HSE06 on r²SCAN geometries predicts that an O atom (bonded to 2 Ga and 1 Zn; 2.84 Å from the defect) at interstitial H (charge -1; as a hydroxyl; nearest metals Zn at 2.6 Å, In at 2.7 Å, In at 2.7 Å, Ga at 3.0 Å and Ga at 3.3 Å) in low-density amorphous InGaZnO4 (5.24 g/cm³) (remark: such values missed their lab check; a learned potential made the glass; metals trap two of the electrons, and in HSE06 such forms are almost never as stable as charge +1; includes a lasting rearrangement of the glass) has an electric quadrupole coupling constant C_Q of the O-17 nucleus of 5.44 MHz.